Calculated properties

Formula, Case, Method, Remark, Si-F distance at the transition state (a bond that the reaction forms) [Å], O-H distance at the transition state (a bond that the reaction forms) [Å], Fluorine–hydrogen separation in the transition state for the bond that breaks [Å], Silicon–oxygen separation in the transition state for the bond that breaks [Å], Transition-state imaginary frequency ν‡ (lower limit) [cm^-1]
amorphous SiO₂ with a surface F coverage of 4.1 nm⁻², "etch step (*O)2SiF2 + HF(g) → (*O)SiF3 + *OH (HF breaking the Si-O back bond; once the site has reacted with 1 HF), at the Si that starts bonded to F at 1.56, F at 1.57, O at 1.60 and O at 1.60 Å, whose 1.60 Å bond breaks, 1.45 nm² cell", r2SCAN+rVV10, "one patch of a glass that a learned potential made; one site of one small amorphous model; the surface is metastable, as it has a lower form", 1.85, 1.20, 1.18, 1.74, 856